First-principles data

Within HSE06 on r2SCAN geometries, an O atom (neighbours Ga at 1.86 Å (which has 4 O), Zn at 1.96 Å (4 O), In at 2.10 Å (4 O); 3.12 Å from the defect) at an O vacancy (charge +1; the missing O was bonded to 2 In and 1 Ga; nearest metals Ga at 1.9 Å, In at 2.0 Å, In at 2.5 Å, Ga at 3.3 Å and In at 3.7 Å) in a-InGaZnO$_{4}$ (low density, 4.75 g/cc) (remark: a learned potential made the glass; this form is never the stable one in HSE06) is found to have a local s spin magnetization inside the PAW sphere of 0.006 electrons and an α minus β p-electron population in the atom's PAW sphere of 0.055 electrons.